formula; space group; case; experiment; theory; remark; γ_surf [J/m²]
orthorhombic LaLuO3; -; (001) facet, 8.7 Å thick layer; -; PBE+D3(BJ); doubtful: it includes the strain energy of another functional's geometry; 1.53
monoclinic Ti3TaNi2Al6; #10; (100) facet, 6.7 Å thick layer; -; PBE; doubtful: it includes the strain energy of another functional's geometry; 1.59
SnSi2CGe2; P3m1; (11-20) surface, 3.8 Å film; -; PET-OMat-S (machine-learned potential); -; 0.86
reidite (ZrSiO4); #88; (001) facet, 5.2 Å thick layer; -; PET-OMAD-S (machine-learned potential); -; 1.03
rhombohedral ZrTaC2; #166; (10-10) facet, 4.7 Å thick layer; -; PBE; -; 3.70
tetragonal MgHfN2; #122; (110) facet, 8.6 Å thick layer; -; PET-OMat-S (machine-learned potential); -; 1.77
fcc Co; -; (111) facet, 18.0 Å thick layer; Co (Fm-3m): mean surface energy = 2.282 J/m² (high temperature, near melting point); EAM (force field); -; 2.33
Ta2WMoN4; Cm; (010) surface, 6.1 Å film; -; PBEsol; -; 1.41
tetragonal CsO2; I4/mmm; (100) surface, 4.5 Å film; -; SevenNet-0 (machine-learned potential); -; 0.16
6R-CaSi2; -; (11-20) facet, 5.8 Å thick layer; -; PBEsol; -; 0.90
tetragonal PbSn4Se5; #139; (100) facet, 6.5 Å thick layer; -; PBE; -; 0.43
trigonal TaNb2C3; #164; (10-10) facet, 8.2 Å thick layer; -; PET-MAD-S 1.6 (machine-learned potential); -; 3.50
monoclinic HfGeN2O; #9; (010) facet, 6.2 Å thick layer; -; TPSS; doubtful: it includes the strain energy of another functional's geometry; 1.37
trigonal Nb2C; #164; (11-20) facet, 7.8 Å thick layer; -; PBE; -; 2.95
hexagonal In; #194; (10-10) facet, 11.4 Å thick layer; In (I4/mmm): mean surface energy = 0.674 J/m² (high temperature, near melting point); PBE+rVV10L; doubtful: it includes the strain energy of another functional's geometry; 0.48
rhombohedral HfZrNi2Sn2; #160; (11-20) facet, 4.2 Å thick layer; -; PET-OMat-S (machine-learned potential); -; 1.63
rock salt AgCl; #225; (001) facet, 16.3 Å thick layer; -; LDA; doubtful: it includes the strain energy of another functional's geometry; 0.36
CaF2-type NiSi2; -; (111) facet, 6.2 Å thick layer; -; PBE; doubtful: it includes the strain energy of another functional's geometry; 1.08
Sc5InN6; C2/m; (100) surface, 14.3 Å film; -; PBEsol; -; 2.85
B2 CoAl; Pm-3m; (110) surface, 10.0 Å film; -; r²SCAN; doubtful: it includes the strain energy of another functional's geometry; 2.47
orthorhombic NaTaO3; #63; (100) facet, 10.8 Å thick layer; -; MS2; doubtful: it includes the strain energy of another functional's geometry; 0.35
tetragonal NaFeAs; #129; (100) facet, 3.9 Å thick layer; -; PBEsol; doubtful; 1.09
orthorhombic In2GaSb2Bi; #44; (010) facet, 4.6 Å thick layer; -; PBEsol; -; 0.38
trigonal YScAlN3; #156; (11-20) facet, 6.4 Å thick layer; -; PBEsol; -; 2.05
tetragonal ordered Na2S0.5Se0.5; #123; (101) facet, 7.7 Å thick layer; -; PBEsol; -; 0.25
bcc W; -; (111) facet, 21.1 Å thick layer; W (Im-3m): mean surface energy = 2.8 J/m² (solid-vapor surface); AM05; doubtful: it includes the strain energy of another functional's geometry; 3.87
rhombohedral ordered AlP0.2As0.8; #160; (11-20) facet, 4.0 Å thick layer; -; PBE+D3; doubtful: it includes the strain energy of another functional's geometry; 0.79
full-Heusler Co2MnGa; -; (110) facet, 4.0 Å thick layer; -; PBE; -; 1.99
orthorhombic CaTiO3; -; (001) facet, 10.7 Å thick layer; -; PBE; doubtful: it includes the strain energy of another functional's geometry; 0.83
rhombohedral Ga3AlPAs3; #160; (11-20) facet, 7.9 Å thick layer; -; PBEsol; -; 0.74
monoclinic In2Ga2AlAs5; #8; (010) facet, 8.2 Å thick layer; -; SevenNet-l3i5 (machine-learned potential); -; 0.50
NbW2Si6; C2/m; (110) surface, 8.6 Å film; -; LDA (VWN); doubtful: it includes the strain energy of another functional's geometry; 2.61